Computed values

V2Nb2TiB6 (Cmmm) by r²SCAN => Ti 3d contribution to N(EF) in states per eV per Ti atom 0.30, Nb 4d contribution to N(EF) in states per eV per Nb atom 0.29, V 3d contribution to N(EF) in states per eV per V atom 0.61, B 2p contribution to N(EF) in states per eV per B atom 0.039
Ti3Nb2Zn3 (Immm) by r²SCAN => Ti 3d contribution to N(EF) in states per eV per Ti atom 1.03, Nb 4d contribution to N(EF) in states per eV per Nb atom 0.79, Zn 3d contribution to N(EF) in states per eV per Zn atom 0.019
Al8Mn4La (I4/mmm) by r²SCAN => La 5d contribution to N(EF) in states per eV per La atom 0.31, La 4f contribution to N(EF) in states per eV per La atom 0.082, Mn 3d contribution to N(EF) in states per eV per Mn atom 0.54, Al 3p contribution to N(EF) in states per eV per Al atom 0.16
GaAuLa2 (Amm2) by r²SCAN => La 5d contribution to N(EF) in states per eV per La atom 0.89, La 4f contribution to N(EF) in states per eV per La atom 0.10, Au 5d contribution to N(EF) in states per eV per Au atom 0.069, Ga 4s contribution to N(EF) in states per eV per Ga atom 0.017, Ga 4p contribution to N(EF) in states per eV per Ga atom 0.74